{"formula": "NiF2(110)", "case": "reaction NiCl* + F* + HCl(g) → NiCl2* + HF(g) at a top Ni atom (originally bonded to 5 F), 1.20 nm² cell", "xc": "r2SCAN+rVV10", "remark": "not checked against measurements; a state may be metastable", "reaction energy ΔE for taking up the ligand [eV]": -0.06}
{"formula": "fluorinated α-phase Al2O3(0001) with 15.3 F per square nanometre", "case": "reaction Al* + F* + Sn(acac)2(g) → Al(acac)* + SnF(acac)(g) at a top Al atom (originally bonded to 3 O and 3 F), 1.37 nm² slab cell", "xc": "RPBE//r2SCAN+rVV10", "remark": "not checked against measurements", "reaction energy ΔE for taking up the ligand [eV]": 1.86}
{"formula": "glassy ZrF4", "case": "reaction Zr(CH3)2* + F* + CH4(g) → Zr(CH3)3* + HF(g) at a top Zr atom (originally bonded to 6 F), 1.39 nm² slab cell", "xc": "rev-vdW-DF2//r2SCAN+rVV10", "remark": "not checked against measurements; one site of one small amorphous model", "reaction energy ΔE for taking up the ligand [eV]": 2.92}
{"formula": "(100)-oriented LiF surface", "case": "reaction Li* + CH3CN(g) → Li(CH3CN)* at a top Li atom (originally bonded to 5 F), 1.18 nm² slab cell", "xc": "rev-vdW-DF2//r2SCAN+rVV10", "remark": "not checked against measurements", "reaction energy ΔE for taking up the ligand [eV]": -0.26}
{"formula": "(11-20) face of alpha-AlF3", "case": "reaction AlCl* + F* + HCl(g) → AlCl2* + HF(g) at a top Al atom (originally bonded to 5 F), 1.39 nm² slab cell", "xc": "r2SCAN+rVV10", "remark": "not checked against measurements; a state may be metastable", "reaction energy ΔE for taking up the ligand [eV]": 0.78}
{"formula": "Co(0001) slab with an adatom", "case": "reaction Co* + HCOOH(g) → Co(HCOO)* + 0.5 H2(g) at the added Co atom (originally bonded to 3 Co), 1.31 nm² slab cell", "xc": "r2SCAN+rVV10", "remark": "not checked against measurements; a state may be metastable", "reaction energy ΔE for taking up the ligand [eV]": -1.76}
{"formula": "bare (10-10) surface of wurtzite ZnO", "case": "reaction Zn* + Hacac(g) → Zn(acac)* + H* (on O) at a top Zn atom (originally bonded to 3 O), 1.34 nm² slab cell", "xc": "rev-vdW-DF2//r2SCAN+rVV10", "remark": "not checked against measurements", "reaction energy ΔE for taking up the ligand [eV]": -2.06}
{"formula": "(10-14)-oriented MgCl2 surface", "case": "reaction Mg* + CH3CN(g) → Mg(CH3CN)* at a top Mg atom (originally bonded to 5 Cl), 1.56 nm² slab cell", "xc": "r2SCAN+rVV10", "remark": "not checked against measurements", "reaction energy ΔE for taking up the ligand [eV]": -0.92}
{"formula": "fluorinated monoclinic ZrO2(-111), with 18.0 F per nm²", "case": "reaction Zr* + pyridine(g) → Zr(py)* (py = pyridine) at a top Zr atom (originally bonded to already come out onto the surface, 6.4 Å from its site, and has 6 F), in a rebuilt form of the surface, 1.33 nm² cell", "xc": "RPBE//r2SCAN+rVV10", "remark": "not checked against measurements; includes a rearrangement of the surface; the surface has many rebuilt forms, and lower ones may exist; the surface is metastable, as it has a lower form", "reaction energy ΔE for taking up the ligand [eV]": -0.21}
{"formula": "fluorine-terminated m-HfO2(-111) with a F surface density of 18.3 nm⁻²", "case": "reaction Hf(OCH3)* + F* + CH3OH(g) → Hf(OCH3)2* + HF(g) at a top Hf atom (originally bonded to already come out onto the surface, 6.3 Å from its site, and has 6 F), surface: rebuilt, cell area: 1.31 nm²", "xc": "rev-vdW-DF2//r2SCAN+rVV10", "remark": "not checked against measurements; includes a rearrangement of the surface; the surface has many rebuilt forms, and lower ones may exist; the surface is metastable, as it has a lower form", "reaction energy ΔE for taking up the ligand [eV]": 0.20}
{"formula": "clean β-Ga2O3(010)", "case": "reaction Ga* + CF3COOH(g) → Ga(CF3COO)* + H* (on O) at a top Ga atom (originally bonded to 3 O), 1.37 nm² slab cell", "xc": "ωB97M-V//r2SCAN+rVV10", "remark": "not checked against measurements; the surface is metastable, as it has a lower form", "reaction energy ΔE for taking up the ligand [eV]": -3.44}
{"formula": "δ-phase ZnCl2(100)", "case": "reaction Zn(acac)* + Cl* + Hacac(g) → Zn(acac)2* + HCl(g) at a top Zn atom (originally bonded to 4 Cl), 1.82 nm² slab cell", "xc": "HSE06-D3(BJ)//r2SCAN+rVV10", "remark": "not checked against measurements", "reaction energy ΔE for taking up the ligand [eV]": 0.75}
{"formula": "YF3(010)", "case": "reaction Y(NMe2)2* + F* + HNMe2(g) → Y(NMe2)3* + HF(g) at a top Y atom (originally bonded to 8 F), 1.66 nm² cell", "xc": "rev-vdW-DF2//r2SCAN+rVV10", "remark": "not checked against measurements; a state may be metastable", "reaction energy ΔE for taking up the ligand [eV]": 3.29}
{"formula": "CuCl(110)", "case": "reaction Cu* + CNCH3(g) → Cu(CNCH3)* at a top Cu atom (originally bonded to 3 Cl), 1.60 nm² cell", "xc": "rev-vdW-DF2//r2SCAN+rVV10", "remark": "not checked against measurements; the whole slab distorted, so it may not be the real surface", "reaction energy ΔE for taking up the ligand [eV]": -1.36}
{"formula": "(110)-oriented ZnF2 surface", "case": "reaction ZnH* + F* + H2(g) → ZnH2* + HF(g) at a top Zn atom (originally bonded to 5 F), 1.65 nm² slab cell", "xc": "rev-vdW-DF2//r2SCAN+rVV10", "remark": "not checked against measurements; a state may be metastable", "reaction energy ΔE for taking up the ligand [eV]": 1.24}
{"formula": "glassy GaF3", "case": "reaction GaCl2* + F* + HCl(g) → GaCl3* + HF(g) at a top Ga atom (originally bonded to 5 F), 1.39 nm² slab cell", "xc": "RPBE//r2SCAN+rVV10", "remark": "not checked against measurements; a state may be metastable; one site of one small amorphous model", "reaction energy ΔE for taking up the ligand [eV]": 0.30}
{"formula": "F-covered bixbyite Y2O3(111) with 3.1 F atoms per nm²", "case": "reaction YCl2* + F* + SiCl4(g) → YCl3* + SiFCl3(g) at a top Y atom (originally bonded to 3 O and 3 F), 1.94 nm² slab cell", "xc": "HSE06-D3(BJ)//r2SCAN+rVV10", "remark": "not checked against measurements; a state may be metastable", "reaction energy ΔE for taking up the ligand [eV]": -0.50}
{"formula": "F-covered bixbyite In2O3(111) with 3.4 F atoms per nm²", "case": "reaction InBr2* + F* + SiBr4(g) → InBr3* + SiFBr3(g) at a top In atom (originally bonded to 3 O and 3 F), 1.78 nm² slab cell", "xc": "ωB97M-V//r2SCAN+rVV10", "remark": "not checked against measurements; a state may be metastable", "reaction energy ΔE for taking up the ligand [eV]": -0.98}
{"formula": "a-HfO2 with 6.7 F/nm²", "case": "reaction Hf* + F* + Hacac(g) → Hf(acac)* + HF(g) at a top Hf atom (originally bonded to 5 F and 1 O), 1.19 nm² slab cell", "xc": "ωB97M-V//r2SCAN+rVV10", "remark": "not checked against measurements; a state may be metastable; one patch of a glass that a learned potential made; the surface is metastable, as it has a lower form", "reaction energy ΔE for taking up the ligand [eV]": -0.57}
{"formula": "(01-12)-oriented InF3 surface", "case": "reaction In* + F* + SiBr4(g) → InBr* + SiFBr3(g) at a top In atom (originally bonded to 6 F), 1.17 nm² slab cell", "xc": "HSE06-D3(BJ)//r2SCAN+rVV10", "remark": "not checked against measurements", "reaction energy ΔE for taking up the ligand [eV]": -1.07}
{"formula": "CoCl2(10-14) with one added CoCl2 unit", "case": "reaction Co* + pyridine(g) → Co(py)* (py = pyridine) at the added Co atom (originally bonded to 4 Cl), 1.49 nm² slab cell", "xc": "RPBE//r2SCAN+rVV10", "remark": "not checked against measurements; its electronic state is in doubt", "reaction energy ΔE for taking up the ligand [eV]": -1.00}
{"formula": "adsorbate-free anatase TiO2(101)", "case": "reaction Ti* + HCOOH(g) → Ti(HCOO)* + H* (on O) at a top Ti atom (originally bonded to 5 O), 1.55 nm² slab cell", "xc": "rev-vdW-DF2//r2SCAN+rVV10", "remark": "not checked against measurements", "reaction energy ΔE for taking up the ligand [eV]": -1.12}
{"formula": "sixfold-coordinated site on ScF3(100)", "case": "reaction Sc(CH3)* + F* + CH4(g) → Sc(CH3)2* + HF(g) at a top Sc atom (originally bonded to 6 F), 1.62 nm² slab cell", "xc": "rev-vdW-DF2//r2SCAN+rVV10", "remark": "not checked against measurements", "reaction energy ΔE for taking up the ligand [eV]": 2.96}
{"formula": "(0001)-oriented LaF3 surface", "case": "reaction La(CH3)2* + F* + Al(CH3)3(g) → La(CH3)3* + AlF(CH3)2(g) at a top La atom (originally bonded to 9 F), 1.33 nm² slab cell", "xc": "rev-vdW-DF2//r2SCAN+rVV10", "remark": "not checked against measurements", "reaction energy ΔE for taking up the ligand [eV]": 1.28}
{"formula": "(001)-oriented SnF4 surface", "case": "reaction SnCl3* + F* + HCl(g) → SnCl4* + HF(g) at a top Sn atom (originally bonded to 6 F), 1.65 nm² slab cell", "xc": "HSE06-D3(BJ)//r2SCAN+rVV10", "remark": "not checked against measurements; a state may be metastable", "reaction energy ΔE for taking up the ligand [eV]": 0.20}
{"formula": "β-phase ZrF4(100)", "case": "reaction Zr(hfac)2* + F* + Hhfac(g) → Zr(hfac)3* + HF(g) at a top Zr atom (originally bonded to 6 F), 1.54 nm² slab cell", "xc": "RPBE//r2SCAN+rVV10", "remark": "not checked against measurements; a state may be metastable; crowded by its periodic images", "reaction energy ΔE for taking up the ligand [eV]": 2.66}
{"formula": "bare hexagonal La2O3(0001)", "case": "reaction La(OCH3)* + CH3OH(g) → La(OCH3)2* + H* (on O) at a top La atom (originally bonded to 6 O), 1.20 nm² cell", "xc": "RPBE//r2SCAN+rVV10", "remark": "not checked against measurements", "reaction energy ΔE for taking up the ligand [eV]": -0.42}
{"formula": "(111)-oriented SrF2 surface", "case": "reaction Sr* + F* + C2H6(g) → Sr(C2H5)* + HF(g) at a top Sr atom (originally bonded to 7 F), 1.29 nm² slab cell", "xc": "rev-vdW-DF2//r2SCAN+rVV10", "remark": "not checked against measurements", "reaction energy ΔE for taking up the ligand [eV]": 3.28}
{"formula": "HfF4(100) with one added HfF4 unit", "case": "reaction Hf* + F* + H2(g) → HfH* + HF(g) at the added Hf atom (originally bonded to 6 F), 1.52 nm² slab cell", "xc": "rev-vdW-DF2//r2SCAN+rVV10", "remark": "not checked against measurements", "reaction energy ΔE for taking up the ligand [eV]": 2.06}
{"formula": "a-SiO2 with 4.1 F/nm²", "case": "reaction Si* + F* + Hhfac(g) → Si(hfac)* + HF(g) at a top Si atom (originally bonded to 3 O and 1 F), 1.45 nm² slab cell", "xc": "ωB97M-V//r2SCAN+rVV10", "remark": "not checked against measurements; one patch of a glass that a learned potential made", "reaction energy ΔE for taking up the ligand [eV]": 0.57}
{"formula": "glassy AlOF", "case": "reaction Al(Me2amd)* + F* + H(Me2amd)(g) → Al(Me2amd)2* + HF(g) (Me2amd = N,N'-dimethylacetamidinate) at a top Al atom (originally bonded to 4 F and 2 O), surface: rebuilt, cell area: 1.39 nm²", "xc": "rev-vdW-DF2//r2SCAN+rVV10", "remark": "not checked against measurements; a state may be metastable; one site of one small amorphous model", "reaction energy ΔE for taking up the ligand [eV]": 1.55}
{"formula": "AgCl(100)", "case": "reaction Ag(NH3)* + NH3(g) → Ag(NH3)2* at a top Ag atom (originally bonded to 4 Cl), 1.81 nm² cell", "xc": "RPBE//r2SCAN+rVV10", "remark": "not checked against measurements; a state is an ion pair, not a neutral adsorbed molecule; a state may be metastable; the whole slab distorted, so it may not be the real surface", "reaction energy ΔE for taking up the ligand [eV]": -0.64}